r2SCAN gives rhombohedral WGa2N4 (R-3, no. 148) (spin-paired calculation) an E_f of -0.48 eV atom⁻¹.

r2SCAN gives Mn2Sn3Si4 (I4/mmm) a B0 of 75 GPa.

r2SCAN predicts that tetragonal Nb2Si (I4/mcm, no. 140) has a theoretical density of 7.27 g/cc, an E_coh of 6.48 eV atom⁻¹ and an electronic density of states at the Fermi level N(EF) of 0.596 per eV per atom.

HSE06 predicts that hexagonal K3As (P6_3/mmc, no. 194) has a computed band gap of 0.74 eV.

r2SCAN+U gives monoclinic TiNi2SiO6 (Pm, no. 6) a computed Eg^dir of 2.55 eV.

r2SCAN predicts that ZrMnB4 (Pbam) has a maximum on-site magnetic moment of 1.83 μB, a magnetization of 0.00 T, a magnitude of the spin polarization at the Fermi level of 0.00 % and an energy gain of the FM state over the most stable alternative spin configuration of -7.6 meV per magnetic atom.

r2SCAN predicts that a (100)-oriented surface of orthorhombic LaBaLiTeS2 (Pnma, no. 62) has a surface energy of 0.34 J/m^2.

r2SCAN gives triclinic W3Nb6Sr3NaTe3O36 (P1, no. 1) a net magnetic moment μ of 0.02 Bohr magnetons per atom.

r2SCAN+rVV10 predicts that a (310)-oriented surface of orthorhombic Cd3SeS2 (Cmc2_1, no. 36) has a surface energy of 0.49 J/m^2.

r2SCAN+U+rVV10 predicts that orthorhombic CrC3O6 (Cmcm, no. 63) has a mean atomic volume of 16.0 Å³ per atom.

r2SCAN+rVV10 gives monoclinic PtSi2As4 (P2/m, no. 10) a net magnetic moment μ of 0.00 Bohr magnetons per atom.

r2SCAN+rVV10 predicts that orthorhombic Bi4Pd3Rh2 (Amm2, no. 38) has a mean atomic volume of 20.5 Å³ per atom.